Calculated properties

- Ni6GeB2 [Immm]: DFT-r2SCAN density 8.53 g/cm³, energy above competing phases 45 meV/atom, cohesive energy 5.15 eV/atom, states at Fermi level 0.55 per eV per atom
- Sc2RuSn [Fm-3m]: DFT-r2SCAN density 6.71 g/cm³, energy above competing phases 127 meV/atom, cohesive energy 4.96 eV/atom, states at Fermi level 0.50 per eV per atom
- CuHg2InS4 [Pmn21]: DFT-r2SCAN density 6.26 g/cm³, energy above competing phases 16 meV/atom, cohesive energy 2.79 eV/atom
- CaMgHf2O6 [R-3]: DFT-r2SCAN density 6.88 g/cm³, cohesive energy 6.86 eV/atom
- Sr2SbAs3O12 [P-31m]: DFT-HSE06 density 5.09 g/cm³, energy above competing phases 10 meV/atom
- Ti2MnCu2Zn2 [I4/mmm]: DFT-r2SCAN density 7.26 g/cm³, energy above competing phases 70 meV/atom, cohesive energy 3.47 eV/atom, states at Fermi level 0.41 per eV per atom
- Li2H4TeO6 [C2/m]: optB88-vdW density 3.61 g/cm³, energy above competing phases 1 meV/atom
- BaSc31S32 [Pm]: DFT-r2SCAN density 3.48 g/cm³, energy above competing phases 137 meV/atom, cohesive energy 5.46 eV/atom, states at Fermi level 0.47 per eV per atom
- Bi2AlIrO6 [R-3], spin-restricted: DFT-r2SCAN density 10.38 g/cm³, cohesive energy 4.79 eV/atom
- Gd2YO3BrF2 [P-3m1]: r²SCAN+rVV10 density 6.49 g/cm³, energy above competing phases 56 meV/atom, cohesive energy 6.57 eV/atom
- Rb3CrSe4 [Pnma]: r²SCAN+rVV10 density 3.99 g/cm³, energy above competing phases 53 meV/atom, cohesive energy 3.19 eV/atom
- TaAlB4 [Immm]: DFT-r2SCAN density 7.83 g/cm³, energy above competing phases 60 meV/atom, states at Fermi level 0.15 per eV per atom
- Zn3Mn2Ta6O20 [P1]: r²SCAN+U density 7.68 g/cm³, energy above competing phases 52 meV/atom
- Ba2CO4 [Pnma]: DFT-r2SCAN density 5.88 g/cm³, energy above competing phases 45 meV/atom, cohesive energy 5.79 eV/atom
- BaTi6Tc4Bi2 [P4/mmm]: DFT-r2SCAN density 7.72 g/cm³, cohesive energy 5.19 eV/atom, states at Fermi level 0.549 per eV per atom
- Ni8Al2Si [I4/mmm]: DFT-r2SCAN density 7.38 g/cm³, energy above competing phases 52 meV/atom, cohesive energy 4.86 eV/atom, states at Fermi level 0.32 per eV per atom